gas-phase dissociative ionization e⁻ + SeCl(NMe2) → SeCl + NMe2⁺ + 2 e⁻
functional: B2GP-PLYP-D3(BJ)//ωB97X-D3(BJ)
remark: not checked against measurements; a ground state's spin is unsure; the ion is taken intact, though it has a lower isomer
thermodynamic energy threshold E_thr at 0 K: 11.17 eV

pair of neutral Cu and Hg atoms in vacuum, lowest-energy state found, ratio of the interatomic potential to the unscreened nuclear repulsion
functional: scalar-relativistic r2SCAN
remark: not checked against measurements
screening function at r = 2.4 Å: -4.11e-05

pair of neutral Ar and Ti atoms in vacuum, lowest-lying state found, unrestricted orbitals
functional: scalar-relativistic r2SCAN
mean-square total spin ⟨S²⟩ at a distance of 0.5 Å: 2.02
mean-square total spin ⟨S²⟩ at a distance of 0.6 Å: 2.01
mean-square total spin ⟨S²⟩ at a distance of 0.7 Å: 2.00
mean-square total spin ⟨S²⟩ at a distance of 0.8 Å: 6.00
mean-square total spin ⟨S²⟩ at a distance of 0.9 Å: 6.01
mean-square total spin ⟨S²⟩ at a distance of 1 Å: 6.01

bare Mo(110), C atom (bonded to H and 2 C, and to 3 Mo of the surface; one of 2 alike) of intact adsorbed MgCp2, coverage 0.89 per nm²
functional: RPBE ΔSCF on r2SCAN+rVV10 geometries
remark: its lab check passed, but had no case like this; partly dissociated, with a bond stretched by over 18%
C 1s XPS peak position on a Fermi-referenced binding-energy scale calibrated with one measured line: 284.67 eV

Ba-doped polar orthorhombic HfO2 (Pca2₁) with Ba on 3.12% of cation sites and charge-compensating vacancies on 1.56% of O sites, ε = -1% (biaxial), (111) film, Hf31BaO63 SQS supercell, uniform P reversal, spacer and polar layers trading places
functional: DFT (PBEsol)
remark: not checked against measurements; the saddle didn't fully converge
polarisation switching barrier: 77.0 meV per formula unit

Cr adatom on a free-standing 1T-HfS2 monolayer with a nearest-neighbour S divacancy across the layer, one vacancy in the top and one in the bottom face, initial adsorption site, periodic layer of 46 atoms per supercell
functional: HSE06+rVV10 on r2SCAN+rVV10 geometries
energy of the highest occupied state referenced to the atom-side vacuum level: -4.88 eV
bottom empty electronic level, measured from the vacuum level on the side where the atom sits: -4.59 eV

a-InGaZnO4 at a low density of 5.53 g/cm³, Zn atom (bonded to 4 O at 1.88 to 2.15 Å), melt-quench model no. 4, without defects
functional: r2SCAN with semicore states
remark: such values missed their lab check; a learned potential made the glass
⁶⁷Zn NQCC (C_Q): 34.6 MHz

boron-doped AlN, rocksalt phase, doping level 8.33% of cation sites, fully relaxed, single Al44B4N48 SQS
functional: DFT (PBEsol)
remark: the same calculation in r2SCAN+rVV10 missed its lab check
energy relative to the wurtzite phase: 291.4 meV per formula unit

low quartz (SiO2), magnesium substitutional on silicon (Mg_Si)
functional: HSE06 hybrid DFT
remark: this charge state isn't settled
distance between Mg and its nearest neighbor O in the -2 charge state: 1.88 Å
Mg off-site displacement, q = -2: 0.19 Å

3C-SiC [F-43m, No. 216], tantalum substitutional on carbon (Ta_C), defect charge +1, Ta in a relaxed off-site position, scattering by free carriers excluded, 1e20 defects per cm³
functional: r2SCAN + T-matrix and Boltzmann transport
remark: this method missed its lab check on dopants that give free carriers; the defect's scattering is probably a little low; may not be converged in the phonon mesh
lattice thermal conductivity κL at 300 K including only the force-constant perturbation of the defect: 236 W m⁻¹ K⁻¹

gaseous AlH(NMe2), name: (dimethylamido)hydridoaluminium
functional: binary-encounter-Bethe (BEB) theory on Hartree-Fock orbitals with an ωB97M-V threshold
remark: not checked against measurements
electron collisional ionisation rate coefficient in a Maxwellian plasma with kT_e = 2 eV: 7.7e-16 m³/s
electron collisional ionisation rate coefficient in a Maxwellian plasma with kT_e = 3 eV: 4.2e-15 m³/s
electron collisional ionisation rate coefficient in a Maxwellian plasma with kT_e = 5 eV: 2.1e-14 m³/s
electron collisional ionisation rate coefficient in a Maxwellian plasma with kT_e = 10 eV: 9.1e-14 m³/s

N2* on Si-terminated NiSi2(111)
functional: detailed balance with unit sticking on rev-vdW-DF2
remark: this method missed its lab check on binding energies
log10 of the thermal desorption rate constant k_des in s⁻¹ at 200 °C: 12.4
log10 of the thermal desorption rate constant k_des in s⁻¹ at 300 °C: 12.4
log10 of the thermal desorption rate constant k_des in s⁻¹ at 400 °C: 12.4